Computed values

The band of the rock of CH3 bonded to O (6 modes per cell) at the reacting site after the step O-H* + Hf(OMe)4 → O-Hf(OMe)3* + MeOH on low-cristobalite SiO₂(101) (single-silanol coverage: 4.9 nm⁻²) (1.6 nm² surface cell) was studied in rev-vdW-DF2 (remark: such values missed their lab check in r2SCAN+rVV10; the product may have lower forms), where its intensity-weighted band centre (harmonic) equals 1146 cm-1. Within r²SCAN, interstitial C neighboring interstitial C in 4H-SiC (space group P6₃mc) (4H polytype, charge +2, Cs symmetry, local vibrational mode: the 3rd highest of 4) is found to have a harmonic frequency ω of 1115 cm-1 and a harmonic frequency with both ¹²C atoms of the defect replaced by ¹³C of 1101 cm-1. The band of the symmetric Ge-Si stretch of Si bonded to two Cl and two Ge (mixed with the symmetric Si-Cl stretch of Cl bonded to Si; motion of the slab's own bonds; one mode per cell) at the reacting site after the step SiCl2(g) → SiCl2* (at the two atoms of one dimer (bare Ge and bare Ge)) on otherwise H-covered Si(001)-2×1 (2.4 nm² cell) was studied in PBEsol (remark: the product may have lower forms; less sure, as it couples to atoms that were held), where its harmonic frequency ω equals 291 cm-1. A Zn-on-Ga antisite neighboring N substituting for O in InGaZnO₄ (space group P2/m) (Ga and Zn ordered in rows, charge +3, C1 symmetry, local vibrational mode: the highest of 3) was studied in HSE06 at r²SCAN's lattice (remark: its lab check passed, but had no case like this), where its harmonic frequency ω equals 1175 cm-1. Within r²SCAN, H at an interstitial site neighboring C substituting for O in ordered Hf₀.₅Zr₀.₅O₂ (space group Pc) (polar orthorhombic phase, Hf and Zr in alternate (001) planes, charge +1, at a 3-fold site of O, C1 symmetry, local vibrational mode: the 2nd highest of 4, a bend or wag of H across its bond to C) (remark: the structure may be metastable in r2SCAN) is found to have a harmonic frequency ω of 1249 cm-1, a harmonic LVM frequency ω after D-for-H substitution at the defect of 930 cm-1, a harmonic wavenumber ν̃ with the defect's carbon-12 atom replaced by carbon-13 of 1247 cm-1 and a harmonic vibrational frequency with ¹⁸O substituted for ¹⁶O at an O site 1.55 Å from the defect C atom of 1246 cm-1. Within r²SCAN+rVV10, the band of the torsion of CH3 bonded to C (mixed with the torsion of CH3 bonded to N; one mode per cell) at the reacting site after the step Hf(NEtMe)4 → Hf(NEtMe)3* + NEtMe* on bare beta-Si₃N₄ (0001) (1.5 nm² surface cell) (remark: such values missed their lab check in r2SCAN+rVV10; the product may have lower forms; less sure, as it couples to atoms that were held) is found to have a harmonic frequency ω of 304 cm-1 and a harmonic frequency of the deuterated isotopologue (D replacing H) of 262 cm-1. Zn substituting for Ga neighboring C substituting for O in β-Ga₂O₃ (space group C2/m) (charge +3, at a 4-fold site of Ga and a 3-fold site of O, C1 symmetry, local vibrational mode: the 3rd highest of 3, mostly of atoms other than the defect's C) was studied in PBEsol at r²SCAN's lattice (remark: its lab check passed, but had no case like this), where its harmonic frequency ω equals 1048 cm-1. Within PBEsol, the band of the C-H stretch of CH bonded to two C and Cu (one mode per cell) at the reacting site after the step aniline → NHPh* + H* (aniline dissociates at a bond to H) on bare Cu(111) (0.9 nm² cell) (remark: such values missed their lab check in r2SCAN+rVV10; the product may have lower forms) is found to have a harmonic frequency ω of 2994 cm-1. Within PBEsol at r²SCAN's lattice, As on N's site next to interstitial H in wurtzite GaN (space group P63mc) (charge +1, Cs symmetry, local vibrational mode: the 2nd highest of 4, a bend or wag of H across its bond to N) is found to have an ω_harm (72-site cell, 1 k-point) of 1181 cm-1. Within ωB97X-D3(BJ), gaseous IrS2 (name: iridium disulfide) is found to have a harmonic vibrational frequency of mode 1 of 3 (ascending order) of 122 cm-1, a harmonic vibrational frequency of mode 2 of 3 (ascending order) of 554 cm-1 and a harmonic vibrational frequency of mode 3 of 3 (ascending order) of 564 cm-1. C substituting for O neighboring C substituting for Al in α-Al₂O₃ (space group R-3c) (charge +3, C1 symmetry, local vibrational mode: the highest of 4, shared by the defect's C and C) was studied in HSE06 at r²SCAN's lattice (remark: its lab check passed, but had no case like this; the structure may be metastable in r2SCAN), where its harmonic frequency ω equals 1336 cm-1. H at an interstitial site neighboring Si substituting for Hf in m-HfO₂ (charge -1, C1 symmetry, local vibrational mode: the 4th highest of 6, a bend or wag of H across its bond to Si) was studied in r²SCAN (remark: its lab check passed, but had no case like this), where its harmonic frequency ω equals 919 cm-1, its harmonic LVM frequency ω with ³⁰Si instead of ²⁸Si as the defect Si atom equals 913 cm-1 and its harmonic vibrational frequency with ¹⁸O substituted for ¹⁶O at an O site 1.63 Å from the defect Si atom equals 916 cm-1.